First-principles data

an O vacancy near the interface of amorphous Y2O3 on amorphous SiO2, 1.3 Å into the amorphous SiO2 from interface 1, at a site bonded to 2 Si + 1 Y | HISS (remark: one site in one model; a metastable level in HSE06; includes a wider rearrangement of the stack; not converged with the cell's size; the same calculation in HSE06 missed its lab check) | +2/+1 trap level above the valence band edge of amorphous Y2O3 3.26 eV | +1/0 trap level above the valence band edge of amorphous Y2O3 2.39 eV